Computed values

| Crystal | Symmetry | Case | Functional | Isotropic ¹⁷O hyperfine coupling a [MHz] | Axial ¹⁷O hyperfine coupling b (A∥ = a + 2b) [MHz] | Quadrupole coupling eQVzz/h of ¹⁷O [MHz] | Net spin on the atom (in its Voronoi cell) [electrons] |
|---|---|---|---|---|---|---|---|
| monoclinic hafnium dioxide | - | N(O)–Sc(Hf) complex, charge +1, spin 1/2, on the O site with 3 Hf at a mean 2.08 Å, about C1 symmetry, nucleus: O with 2 Hf at 2.02 to 2.10 Å and 1 Sc at 2.10 Å, 2.63 Å from the atom with the most spin | DD-PBE0 on HSE06 geometries | -4.82 | -4.05 | 0.34 | 0.025 |
| α-aluminium oxide | #167 | Ga(Al)–Mg(Al) complex, charge +1, spin 1, about C1 symmetry, nucleus: O with 4 Al at 1.87 to 2.01 Å, 2.5 Å from the atom with the most spin | PBEsol on HSE06 geometries | -4.44 | -11.2 | -1.02 | 0.139 |